Within PBEsol, Mg3Pd3SnSb2 in P3m1 is found to have an E_form of -0.61 eV atom⁻¹.
Within r2SCAN, CsBeF3 in Cmc21 is found to have a D_calc of 3.61 g/cm³, an energy above the convex hull of competing phases of -1 meV per atom and a cohesive energy per atom of 4.81 eV atom⁻¹.